Computed values

DFT-r2SCAN predicts that V3Ni7 (space group C2/m) has a largest atomic magnetic moment of 0.70 μ_B, a spontaneous magnetization of 0.00 T, a Fermi-level spin polarization magnitude of 0.00 % and a FM stabilisation energy against the most favourable competing order of -6 meV per magnetic atom.
DFT-r2SCAN gives SrNi5P2 (space group C2/m) (remark: the magnetic order is undecided) a largest atomic magnetic moment of 0.23 μ_B, a spontaneous magnetization of 0.08 T, a Fermi-level spin polarization magnitude of 27 % and a FM stabilisation energy against the most favourable competing order of 1 meV per magnetic atom.
DFT-r2SCAN predicts that Ca2YRuO6 (space group Pc) has a largest atomic magnetic moment of 1.60 μ_B, a spontaneous magnetization of 0.00 T and a FM stabilisation energy against the most favourable competing order of -16 meV per magnetic atom.
DFT-r2SCAN predicts that MnCo8 (space group I4/mmm) has a largest atomic magnetic moment of 3.47 μ_B, a spontaneous magnetization of 2.09 T, a Fermi-level spin polarization magnitude of 52 % and a FM stabilisation energy against the most favourable competing order of 89 meV per magnetic atom.
r2SCAN+rVV10 predicts that Ti2Si2O7 (space group C2/m) has a largest atomic magnetic moment of 0.69 μ_B, a spontaneous magnetization of 0.00 T and a FM stabilisation energy against the most favourable competing order of -3 meV per magnetic atom.
r2SCAN+rVV10 gives CrTeBr (space group Pmmn) (remark: the magnetic order is undecided) a largest atomic magnetic moment of 3.06 μ_B, a spontaneous magnetization of 0.45 T, a Fermi-level spin polarization magnitude of 66 % and a FM stabilisation energy against the most favourable competing order of 1 meV per magnetic atom.
DFT-r2SCAN gives Mn2ScO6 (space group P-31m) a largest atomic magnetic moment of 2.31 μ_B, a spontaneous magnetization of 0.64 T, a Fermi-level spin polarization magnitude of 100 % and a FM stabilisation energy against the most favourable competing order of 23 meV per magnetic atom.
DFT-r2SCAN predicts that MnPd12Bi3 (space group Im-3m) has a largest atomic magnetic moment of 4.33 μ_B, a spontaneous magnetization of 0.00 T, a Fermi-level spin polarization magnitude of 0.00 % and a FM stabilisation energy against the most favourable competing order of -5 meV per magnetic atom.